First-principles data

Crystal; Space group; Case; Functional; Longest P–neighbour distance in the first coordination sphere [angstrom]; Volume strain εV [%]
WP2; C2/m; at 6 GPa; DFT (r2SCAN); 2.738; -2.859